Relaxed structures from a DFT study of Nb at the (21-31) twin boundary in hcp Ru

They can include metastable forms and reference structures, such as a clean host or a free molecule. Learned potentials proposed many of the starting structures, and made any amorphous part.

A slab (NbRu167, net moment 1.5 μB), relaxed in r2SCAN with the first 24 atoms held:
168
Lattice="8.6692 6.1701 0 -6.474 6.1701 0 0 0 36.56" pbc="T T F"
Ru -3.426 5.297 16.71
Ru 1.621 5.297 16.71
Ru 6.669 5.297 16.71
Ru -2.357 2.965 16.772
Ru 2.691 2.965 16.772
Ru 1.265 9.135 16.772
Ru 0.242 3.263 17.549
Ru -1.184 9.433 17.549
Ru 3.864 9.433 17.549
Ru -5.107 6.9 17.895
Ru -0.059 6.9 17.895
Ru 4.989 6.9 17.895
Ru -2.416 6.271 18.692
Ru 2.632 6.271 18.692
Ru 7.679 6.271 18.692
Ru -1.924 2.556 19.03
Ru 3.123 2.556 19.03
Ru 1.697 8.726 19.03
Ru -0.541 4.71 19.712
Ru 4.506 4.71 19.712
Ru 3.08 10.88 19.712
Ru 0.541 2.297 19.809
Ru -0.885 8.467 19.809
Ru 4.162 8.467 19.809
Nb -0.664 5.961 6.445
Ru -5.605 5.984 6.491
Ru 4.497 5.998 6.491
Ru 0.593 3.564 6.631
Ru 4.196 9.731 6.613
Ru -0.89 9.755 6.615
Ru -1.944 3.901 7.243
Ru 3.092 3.975 7.239
Ru 1.696 10.116 7.255
Ru -0.887 1.511 7.421
Ru -2.314 7.713 7.414
Ru 2.725 7.699 7.42
Ru 1.646 1.748 8.118
Ru 5.263 7.906 8.122
Ru 0.232 7.955 8.088
Ru -3.774 5.569 8.18
Ru 1.245 5.576 8.197
Ru 6.311 5.56 8.205
Ru 3.796 5.827 8.941
Ru 2.365 11.984 8.941
Ru -1.265 5.808 8.959
Ru -0.172 3.419 9.073
Ru -1.599 9.595 9.079
Ru 3.456 9.582 9.08
Ru -2.704 3.727 9.812
Ru 2.352 3.712 9.817
Ru 0.923 9.901 9.822
Ru -3.046 7.488 9.983
Ru 2.007 7.489 9.972
Ru 7.054 7.487 9.978
Ru 0.905 1.621 10.7
Ru -0.518 7.783 10.689
Ru 4.527 7.784 10.705
Ru -4.493 5.387 10.826
Ru 0.555 5.384 10.827
Ru 5.604 5.385 10.83
Ru -1.971 5.671 11.57
Ru 3.083 5.669 11.557
Ru 1.654 11.837 11.555
Ru -0.892 3.261 11.707
Ru 4.16 3.259 11.705
Ru 2.735 9.43 11.708
Ru -3.421 3.567 12.402
Ru 1.628 3.57 12.401
Ru 0.203 9.74 12.404
Ru -3.766 7.32 12.571
Ru 1.281 7.316 12.567
Ru 6.331 7.315 12.572
Ru 0.184 1.431 13.315
Ru -1.24 7.6 13.315
Ru 3.804 7.598 13.316
Ru -5.233 5.207 13.441
Ru -0.183 5.207 13.447
Ru 4.863 5.205 13.446
Ru -2.699 5.506 14.162
Ru 2.347 5.505 14.167
Ru 7.395 5.504 14.167
Ru -1.616 3.085 14.281
Ru 3.431 3.085 14.281
Ru 2.005 9.255 14.282
Ru 0.881 3.382 14.972
Ru -0.545 9.553 14.972
Ru 4.504 9.553 14.97
Ru -4.456 7.173 15.222
Ru 0.592 7.174 15.223
Ru 5.64 7.173 15.223
Ru -0.497 1.284 15.955
Ru -0.885 5.068 16.046
Ru -1.922 7.455 15.953
Ru 3.126 7.456 15.956
Ru 2.738 11.239 16.048
Ru 4.163 5.07 16.05
Ru -3.024 4.407 20.518
Ru 2.023 4.407 20.519
Ru 0.597 10.577 20.518
Ru -4.125 6.786 20.627
Ru 0.923 6.786 20.627
Ru 5.971 6.786 20.627
Ru -0.169 0.356 21.378
Ru -1.595 6.526 21.378
Ru 3.452 6.526 21.378
Ru -1.253 2.749 21.593
Ru 3.794 2.749 21.593
Ru 2.368 8.92 21.593
Ru 1.266 2.454 22.278
Ru -0.16 8.624 22.278
Ru 4.888 8.624 22.278
Ru -4.869 4.862 22.37
Ru 0.179 4.863 22.371
Ru 5.226 4.863 22.371
Ru -2.346 4.566 23.111
Ru 2.702 4.566 23.111
Ru 1.276 10.736 23.112
Ru -3.411 6.968 23.261
Ru 1.636 6.968 23.261
Ru 6.684 6.968 23.261
Ru 0.538 0.504 23.981
Ru -0.888 6.674 23.981
Ru 4.16 6.674 23.982
Ru -0.538 2.925 24.153
Ru -1.965 9.096 24.152
Ru 3.083 9.095 24.153
Ru 1.99 2.623 24.861
Ru 0.563 8.793 24.861
Ru 5.611 8.793 24.86
Ru -4.138 5.031 24.991
Ru 0.91 5.031 24.991
Ru 5.958 5.031 24.991
Ru -1.613 4.742 25.731
Ru 3.435 4.742 25.731
Ru 2.008 10.912 25.73
Ru -2.683 7.146 25.862
Ru 2.366 7.146 25.863
Ru 7.413 7.145 25.861
Ru -5.206 6.844 26.583
Ru -0.158 6.845 26.582
Ru 4.89 6.846 26.582
Ru 0.179 3.086 26.747
Ru -1.249 9.256 26.748
Ru 3.8 9.256 26.748
Ru -2.333 2.771 27.479
Ru 2.714 2.773 27.479
Ru 1.287 8.943 27.479
Ru -3.43 5.179 27.616
Ru 1.618 5.178 27.616
Ru 6.666 5.179 27.615
Ru -0.522 1.111 28.449
Ru -0.902 4.924 28.359
Ru 4.144 4.926 28.36
Ru -1.949 7.282 28.445
Ru 3.101 7.285 28.448
Ru 2.72 11.092 28.361
Ru -4.491 7.056 29.139
Ru 0.555 7.056 29.137
Ru 5.611 7.058 29.143
Ru 0.953 3.303 29.304
Ru -0.475 9.473 29.302
Ru 4.575 9.469 29.301
Ru -1.59 2.937 29.938
Ru 3.455 2.931 29.943
Ru 2.02 9.098 29.943
Ru -2.723 5.345 30.065
Ru 2.32 5.348 30.066
Ru 7.369 5.344 30.064

A slab (NbRu167, net moment 1.9 μB), relaxed in r2SCAN with the first 24 atoms held:
168
Lattice="8.6692 6.1701 0 -6.474 6.1701 0 0 0 36.56" pbc="T T F"
Ru -3.426 5.297 16.71
Ru 1.621 5.297 16.71
Ru 6.669 5.297 16.71
Ru -2.357 2.965 16.772
Ru 2.691 2.965 16.772
Ru 1.265 9.135 16.772
Ru 0.242 3.263 17.549
Ru -1.184 9.433 17.549
Ru 3.864 9.433 17.549
Ru -5.107 6.9 17.895
Ru -0.059 6.9 17.895
Ru 4.989 6.9 17.895
Ru -2.416 6.271 18.692
Ru 2.632 6.271 18.692
Ru 7.679 6.271 18.692
Ru -1.924 2.556 19.03
Ru 3.123 2.556 19.03
Ru 1.697 8.726 19.03
Ru -0.541 4.71 19.712
Ru 4.506 4.71 19.712
Ru 3.08 10.88 19.712
Ru 0.541 2.297 19.809
Ru -0.885 8.467 19.809
Ru 4.162 8.467 19.809
Ru -5.61 5.988 6.495
Ru -0.56 5.984 6.496
Ru 4.49 5.985 6.495
Ru 0.568 3.568 6.617
Ru -0.846 9.749 6.623
Ru 4.199 9.741 6.618
Ru -1.928 3.945 7.256
Ru 3.121 3.941 7.257
Ru 1.694 10.115 7.255
Ru -0.901 1.529 7.425
Ru -2.319 7.7 7.419
Ru 2.723 7.699 7.423
Ru 1.646 1.754 8.111
Ru 0.218 7.919 8.11
Ru 5.265 7.921 8.115
Ru -3.785 5.567 8.197
Ru 1.265 5.562 8.197
Ru 6.312 5.565 8.199
Ru -1.263 5.819 8.944
Ru 3.785 5.819 8.943
Ru 2.359 11.989 8.944
Ru -0.166 3.413 9.081
Ru -1.591 9.58 9.082
Ru 3.456 9.583 9.082
Ru -2.703 3.725 9.814
Ru 2.346 3.725 9.814
Ru 0.92 9.895 9.815
Ru -3.04 7.487 9.978
Ru 2.007 7.486 9.977
Ru 7.056 7.487 9.979
Ru 0.91 1.617 10.702
Ru -0.517 7.786 10.703
Ru 4.53 7.786 10.702
Ru -4.491 5.386 10.828
Ru 0.556 5.385 10.828
Ru 5.604 5.386 10.828
Ru -1.967 5.671 11.559
Ru 3.081 5.671 11.559
Ru 1.655 11.841 11.559
Ru -0.89 3.261 11.706
Ru 4.158 3.261 11.706
Ru 2.732 9.43 11.706
Ru -3.419 3.569 12.402
Ru 1.629 3.568 12.402
Ru 0.202 9.738 12.402
Ru -3.765 7.316 12.571
Ru 1.283 7.316 12.572
Ru 6.33 7.316 12.572
Ru 0.184 1.429 13.315
Ru -1.242 7.599 13.315
Ru 3.805 7.599 13.315
Ru -5.232 5.206 13.444
Ru -0.184 5.205 13.444
Ru 4.863 5.206 13.444
Ru -2.7 5.505 14.167
Ru 2.348 5.504 14.168
Ru 7.395 5.505 14.168
Ru -1.617 3.084 14.281
Ru 3.431 3.084 14.281
Ru 2.005 9.255 14.281
Ru 0.882 3.383 14.972
Ru -0.545 9.552 14.972
Ru 4.503 9.553 14.972
Ru -4.456 7.173 15.223
Ru 0.591 7.173 15.223
Ru 5.639 7.173 15.223
Ru -0.496 1.285 15.956
Ru -0.884 5.069 16.049
Ru 4.163 5.069 16.049
Ru -1.922 7.455 15.956
Ru 3.125 7.455 15.956
Ru 2.738 11.24 16.049
Ru -3.025 4.407 20.519
Ru 2.023 4.406 20.519
Ru 0.597 10.577 20.518
Ru -4.124 6.787 20.629
Ru 0.923 6.785 20.627
Ru 5.971 6.786 20.628
Ru -0.168 0.356 21.379
Ru -1.596 6.525 21.379
Ru 3.452 6.526 21.376
Ru 3.795 2.748 21.594
Ru -1.252 2.75 21.594
Ru 2.368 8.919 21.593
Ru 1.268 2.454 22.285
Ru -0.16 8.624 22.278
Ru 4.889 8.624 22.277
Ru -4.87 4.861 22.369
Ru 0.178 4.863 22.372
Ru 5.224 4.863 22.369
Ru -2.345 4.567 23.111
Ru 2.702 4.568 23.11
Ru 1.274 10.734 23.11
Ru -3.409 6.968 23.262
Ru 1.636 6.969 23.261
Ru 6.685 6.966 23.26
Ru 0.538 0.503 23.981
Ru -0.887 6.673 23.986
Ru 4.159 6.674 23.978
Ru -0.54 2.926 24.155
Ru -1.964 9.094 24.152
Ru 3.082 9.094 24.15
Ru 1.988 2.62 24.854
Ru 0.563 8.794 24.861
Ru 5.61 8.791 24.864
Ru -4.135 5.032 24.995
Ru 0.91 5.028 24.991
Ru 5.954 5.031 24.99
Ru -1.61 4.744 25.735
Ru 3.433 4.739 25.735
Ru 2.006 10.909 25.724
Ru -2.687 7.147 25.867
Ru 2.363 7.145 25.863
Ru 7.416 7.147 25.863
Ru -5.208 6.847 26.588
Ru -0.157 6.844 26.583
Ru 4.889 6.855 26.572
Ru 0.177 3.081 26.744
Ru 3.799 9.255 26.741
Ru -1.243 9.256 26.755
Ru -2.338 2.772 27.483
Ru 2.715 2.789 27.473
Ru 1.303 8.943 27.469
Ru -3.434 5.18 27.614
Ru 1.625 5.173 27.624
Ru 6.656 5.183 27.607
Ru 2.71 11.086 28.345
Ru -0.526 1.112 28.45
Ru -0.902 4.925 28.365
Ru 4.135 4.92 28.354
Ru 3.098 7.28 28.446
Ru -1.962 7.306 28.476
Ru 0.542 7.07 29.146
Ru 5.603 7.053 29.142
Ru -4.512 7.002 29.158
Ru 0.963 3.305 29.306
Ru -0.444 9.47 29.298
Ru 4.572 9.472 29.305
Ru -1.611 2.93 29.952
Nb 3.488 2.973 30.02
Ru 2.059 9.097 29.95
Ru -2.728 5.338 30.067
Ru 2.284 5.337 30.083
Ru 7.372 5.349 30.061
